Computed values

Compound  Space group  Case  Functional  Volume [A^3/atom]
ordered Ta0.5Nb0.5SiN3  P21/c, No. 14  -  DFT-r2SCAN  11.8
Al8Fe4Nb  I4/mmm, No. 139  -  DFT-r2SCAN  13.7
Re4La2SrO12  Pm, No. 6  -  DFT-HSE06  12.9
Cs2MnI2Cl4  I4/mmm  -  DFT-HSE06  35.1
Sc3B  Pmmm, No. 47  -  DFT-r2SCAN  19.4
AlCuBPN4  I-4, No. 82  -  DFT-r2SCAN  8.6
GaZnMn6Nb6Si4  Pmm2, No. 25  -  DFT-r2SCAN  15.0
Zr6Si  I4/mcm, No. 140  -  DFT-r2SCAN  22.0
CuGe2O5  Pmma  -  DFT-r2SCAN  9.8
LuNa3Br6  C2/m, No. 12  no spin  r²SCAN+rVV10  28.9
Cd2HgO3  R-3m, No. 166  -  DFT-r2SCAN  15.1
MnLaBaF7  Pna21, No. 33  -  r²SCAN+U  14.6
NbFe2Sb  Fm-3m, No. 225  -  r²SCAN+rVV10  14.5
Zr4Fe4Ge7  I4/mmm  -  DFT-r2SCAN  15.7
Ni9Li36Ge2O31  C2, No. 5  -  r²SCAN+U  9.0
Mg7NiMn6O14  R-3  -  r²SCAN+U  10.0